First-principles data

Q: What does PBEsol give for the band of the Si-H stretch of SiH3 bonded to Si (one mode per cell) at the reacting site after the step Si2H6(g) → Si2H5* + H* (at two neighbouring top atoms (bare Si and bare Si)) on otherwise H-passivated (111) surface of Si (simulation cell of 1.2 nm²) (remark: not checked against measurements; the product may have lower forms; rough, from few k-points)?
A: The IR intensity per cell summed over both in-plane directions is 70 km/mol.

Task: estimate the PBEsol result for the band of the umbrella of CH3 bonded to Si (3 modes per cell) at the reacting site before the step O-SiMe3* + MgCp2 → O-Mg(C5H5)* + Si(C5H5)Me3 (earlier: SiMe3(NMe2) binds at O-H and loses NMe2 as HNMe2) on hydroxylated α-cristobalite SiO₂(101) (single silanols, 4.9 OH/nm²) (simulation cell of 1.6 nm²) (remark: not checked against measurements).
Answer: IR band intensity per simulation cell (electric field along the surface normal) 19 km/mol

Task: estimate the rev-vdW-DF2 result for the band of the antisymmetric W-F stretch of F bonded to W (one mode per cell) at the reacting site after the step O-H* + WF6 → O-WF5* + HF on amorphous InGaZnO₄ surface model (OH coverage = 6.9 nm⁻²) (simulation cell of 1.2 nm²) (remark: not checked against measurements; one small patch, and a learned potential made the glass; the product may have lower forms).
Answer: IR band intensity per simulation cell (electric field along the surface normal) 6.6 km/mol

Task: estimate the r2SCAN+rVV10 result for the band of the Si-N stretch of NH2 bonded to Si (mixed with the motion of the slab's own bonds; the lower in wavenumber of 2 such; one mode per cell) at the reacting site after the step N-H* + Hf(NMe2)4 → N-Hf(NMe2)3* + HNMe2 on β-Si3N4(0001) with 6.0 NH2 and 6.0 NH per nm² (1.5 nm² cell) (remark: not checked against measurements; the product may have lower forms; less sure, as it couples to atoms that were held).
Answer: IR band intensity per simulation cell (electric field along the surface normal) 17 km/mol

Q: What does r2SCAN+rVV10 give for the band of the skeletal bend at C bonded to Mo and O (mixed with the skeletal bend at Mo bonded to five C and O; skeletal bend at O bonded to C and Hf; the 4th highest in wavenumber of 4 such; one mode per cell) at the reacting site after the step Mo(CO)6 → Mo(CO)5* + CO on hydroxylated (-111) surface of monoclinic HfO₂ with 2.3 terminal OH/nm² and 2.3 bridging OH/nm² (simulation cell of 1.3 nm²) (remark: not checked against measurements; the product may have lower forms)?
A: The IR band intensity per simulation cell (electric field along the surface normal) is 0.1 km/mol.